Calculated properties

| Formula | Symmetry | Case | Theory | Result |
|---|---|---|---|---|
| CoAl3 | Pm-3m | -2.4% uniaxial strain along [111] | DFT-PBEsol | unit cell dimension a 3.750 angstrom; theoretical density 4.407 g/cm³; mean nearest-neighbour distance 2.624 angstrom; minimum first-shell distance around Co 2.624 angstrom; maximum first-shell bond length around cobalt 2.679 angstrom; ⟨ε_⊥⟩ 0.683 % |
| Ir2Ni6GeSi7 | Pm | -1% biaxial strain in the (001) plane | DFT (r2SCAN) | unit cell dimension a 5.145 angstrom; length of lattice vector b 3.379 angstrom; length of lattice vector c 11.64 angstrom; theoretical density 8.252 g/cm³; mean nearest-neighbour distance 2.306 angstrom; minimum first-shell distance around Ir 2.326 angstrom |
| Cu2BiSbS4 | P2_1/m | -2.4% uniaxial strain along [010] | DFT-PBE | unit cell dimension a 6.223 angstrom; length of lattice vector b 3.801 angstrom; length of lattice vector c 14.67 angstrom; theoretical density 5.607 g/cm³; mean nearest-neighbour distance 2.366 angstrom; minimum first-shell distance around Bi 2.591 angstrom |
| GaAlO3 | R3c | -1% biaxial strain in the (0001) plane | DFT (LDA) | unit cell dimension a 4.802 angstrom; length of lattice vector c 13.18 angstrom; theoretical density 5.478 g/cm³; mean nearest-neighbour distance 1.860 angstrom; minimum first-shell distance around O 1.852 angstrom; maximum first-shell bond length around oxygen 2.063 angstrom |